Simulation summary

bare Cu(111) slab, surface Cu atom (bonded to 9 Cu, and to N of the adsorbate; 0.1 Å above the adsorbate-free surface's top heavy atom; one of 2 alike) beside intact adsorbed tBuNHNH2, coverage 1.14 per nm² by r2SCAN on r2SCAN+rVV10 geometries → Bader charge of Cu (ground state) 0.13 e, Bader charge of Cu (with the core hole, counting its charge) 0.63 e, range of the initial-state Cu 2p3/2 shifts over the like atoms (highest less lowest) 0.11 eV